SevenNet-0 (machine-learned potential) predicts that NiAgCu5 (space group I4mm) (remark: without LO-TO splitting) has a highest Γ-point phonon frequency of 252 cm^-1. DFT-r2SCAN predicts that Sr2Zn2InGa5 (space group C2) has a ΔE_f of -0.44 eV atom⁻¹. DFT-PBEsol predicts that PdNiGe (space group P-62m) has an electronic DOS in a window of about ±0.2 eV centered on the Fermi energy of 0.284 states/eV per atom, a G_VRH of 51.48 GPa, an E_VRH of 141.6 GPa, an elastic tensor component C11 of 251.1 GPa, an elastic tensor component C12 of 138.2 GPa and an elastic tensor component C13 of 179.1 GPa. DFT-HSE06 predicts that a Bi_Ag center in Ag2InSnTe4 (space group I-42m) (1 in 8) has an electronic DOS in a window of about ±0.4 eV centered on the Fermi energy of 0.240 states/eV per atom. DFT-r2SCAN predicts that rutile VO2(101) (space group P4_2/mnm) (9.5 Å film) has a mean distance to the closest neighbouring atom of 1.771 Å, a z_max − z_min of the slab's atomic positions of 8.680 Å and a closest atom–atom distance of 1.665 Å. PET-OMAD-S (machine-learned potential) predicts that a neutral Ga-on-Sc antisite (site 1 of 2) in Y3Sc2GaN6 (space group Cm) (36-atom cell, from the pure elements) has an energy of formation of 4.17 eV. DD-PBE0 predicts that Zn4SSe3 (space group P-4m2) has a computed largest spacing between adjacent energy levels near the Fermi level of 2.584 eV and a computed HOMO-LUMO gap of 2.584 eV. r2SCAN+rVV10 gives Si substituting for C in K2NaAg3C6N6 (space group P-31m) (1 in 12) (remark: doubtful: the cell isn't fully relaxed) an energy of substitution of 1.60 eV. rev-vdW-DF2 predicts that an atomically thin sheet of ZrSnSe4 (space group C2/m) (1 layer) has a ΔE_f of -0.71 eV atom⁻¹. r2SCAN+D3(BJ) predicts that Nb3WSe8 (space group Cm) has an electronic DOS in a window of about ±0.4 eV centered on the Fermi energy of 0.530 states/eV per atom. HISS+SOC gives Ag2CdSiSeTe3(010) (space group Cm) (8.8 Å film) a computed smallest direct gap of 1.830 eV. DFT-PBEsol predicts that YSc3Ru6Ni2 (space group R3m) has a ΔE_f of -0.37 eV atom⁻¹. AM05 predicts that Pb substituting for In in LiZrPdIn (space group F-43m) (1 in 8) (remark: doubtful: it includes the strain energy of another functional's geometry) has an energy of substitution of 0.81 eV. HSE06+D3(BJ) gives a neutral Li interstitial in InHS (space group P-1) (24-atom cell, from the pure elements) (remark: doubtful: it includes the strain energy of another functional's geometry) an energy of formation of -0.56 eV. DFT-PBEsol gives YSc2Hf3N6(010) (space group C2/m) (14.4 Å film) a surface formation energy of 3.14 J m⁻². DFT-PBEsol gives AgZnInSe3 (space group Cm) a ΔE_f of -0.45 eV atom⁻¹. GFN1-xTB (tight binding) predicts that GeSi2 (space group Pmna) has a computed largest spacing between adjacent energy levels near the Fermi level of 0.426 eV and a computed HOMO-LUMO gap of 0.426 eV. DFT-HSE06 gives a Ga_Bi center in tetragonal zircon BiVO4 (1 in 6) a lattice parameter along the a axis of 7.378 Å, a cell length c of 6.327 Å and a relative change in volume per atom of 0.406 %. DFT-HSE06 predicts that a Cu_Zn center in Sr3ZnPtO6 (space group R-3c) (1 in 4) (remark: doubtful) has a computed largest spacing between adjacent energy levels near the Fermi level of 3.184 eV. HSE06+D3(BJ) gives a Cl_S center (site 3 of 4) in Pt4S4Se3Te (space group Pm) (1 in 8) an electronic DOS in a window of about ±0.4 eV centered on the Fermi energy of 0.185 states/eV per atom. BKS (force field) gives alpha-cristobalite SiO2(001) (space group P4_12_12) (7.0 Å film) a surface formation energy of 3.12 J m⁻². In the lab, SiO2 (amorphous) shows a mean surface energy of 0.27 J/m² (surface enthalpy). DFT (LDA) predicts that the (010) surface of Sc3Ga2N5 (space group Immm) (4.4 Å film) (remark: doubtful: it includes the strain energy of another functional's geometry) has a surface formation energy of 1.18 J m⁻². HISS gives a neutral V_Nb center (next to 12 Nb and 2 W) in Nb5W (space group Cmmm) (24-atom cell) an electronic DOS in a window of about ±0.4 eV centered on the Fermi energy of 0.974 states/eV per atom. MS-B86bl predicts that Pt2GeSn(100) (space group Pmmn) (6.0 Å film) (remark: doubtful: it includes the strain energy of another functional's geometry) has a surface formation energy of 1.07 J m⁻².